Simulation summary

With rVV10, we obtain for ZrMoTe4 in Pmmn (remark: without LO-TO splitting) a highest zone-center phonon of 227 cm⁻¹.

With DFT-r2SCAN, we obtain for In4N2PSb in P3m1, trigonal (remark: without LO-TO splitting) a highest zone-center phonon of 500 cm⁻¹.

With DFT-r2SCAN, we obtain for Ru2Co2Ni in P2/m, monoclinic ((001) in-plane biaxial strain of -3%) (remark: without LO-TO splitting) a highest zone-center phonon of 281 cm⁻¹.

Calculations on Mg2Zn3Te5 in I-4m2 (-0.75% uniaxial strain along [110]) with DFT-PBEsol (remark: without LO-TO splitting) yield a highest zone-center phonon of 301 cm⁻¹.

Calculations on Cs2SrGe2Se2S2 in C2/m, monoclinic with DFT-r2SCAN (remark: without LO-TO splitting) yield a highest zone-center phonon of 314 cm⁻¹.

With PET-OMAD-S (machine-learned potential), we obtain for Au2In in I4/mmm, tetragonal (remark: without LO-TO splitting) a highest zone-center phonon of 152 cm⁻¹.

With DFT-PBEsol, we obtain for MoC in Cmcm, orthorhombic (remark: without LO-TO splitting) a highest zone-center phonon of 564 cm⁻¹.

Calculations on In5As3SO2 in Pmm2 (-1.6% uniaxial strain along [100]) with DFT-r2SCAN (remark: without LO-TO splitting) yield a highest zone-center phonon of 511 cm⁻¹.

Calculations on PdPt3 in I4/mmm, tetragonal with DFT-HSE06 (remark: without LO-TO splitting) yield a highest zone-center phonon of 207 cm⁻¹.

With DFT-PBEsol, we obtain for Be2CuInTe4 in I-42m, tetragonal (at the lattice parameters of Be2CuGaTe4) (remark: without LO-TO splitting) a highest zone-center phonon of 482 cm⁻¹.

With DFT-r2SCAN, we obtain for YNbN2 in P63/mmc, hexagonal ((0001) in-plane biaxial strain of +3%) (remark: without LO-TO splitting) a highest zone-center phonon of 652 cm⁻¹.

With rVV10, we obtain for W3MoSe2Te6 in P3m1, trigonal (remark: without LO-TO splitting) a highest zone-center phonon of 275 cm⁻¹.